Computed values

At the HSE03 level, LaIr2B2N (I4/mmm) shows a calculated E_g of 0.00 eV.
According to DFT-PBEsol, Y3Ag2Ga (P4/mmm) has a bulk elastic modulus of 74 GPa.
At the DFT-r2SCAN level, ordered Cs₀.₅Na₀.₅H (R3m) shows a lowest Γ-point phonon frequency excluding acoustic modes (imaginary reported as negative) of 46.76 cm⁻¹, a direction-averaged optical dielectric constant of 3.141, an orientationally averaged refractive index in the long-wavelength limit of 1.772 and an extraordinary minus ordinary refractive index of 0.047.
According to PET-OMat-S (machine-learned potential), HfV₂Al₂In₂ (Imm2) has a volume of 17.8 A^3/atom.
According to DFT-HSE06, Mg5ZnS2Te4 (P3m1) (-1.2% biaxial strain in the (0001) plane) has a volume of 28.6 A^3/atom.
According to GFN1-xTB (tight binding), NbSi₃CGe₃ (Pmm2) has a DOS near E_F (about ±0.2 eV) of 1.084 states/eV per atom, a Voigt–Reuss–Hill shear modulus of 23.19 GPa, a modulus of elasticity (Hill average) of 63.88 GPa, a Hill-averaged Poisson ratio of 0.377, a v_L (polycrystal) of 5.254 km s⁻¹ and a polycrystalline shear wave velocity of 2.332 km s⁻¹.
According to DFT-HSE06, YAs₂P (Pm) (remark: doubtful) has a calculated E_g of 0.32 eV.
At the rigid-ion Morse (force field) level, BaZnO₂ (Cmcm) (+1% biaxial strain in the (010) plane) shows a strain energy E_s of 1.169 meV atom⁻¹ and a mean biaxial stress (tension positive) of 1.194 GPa.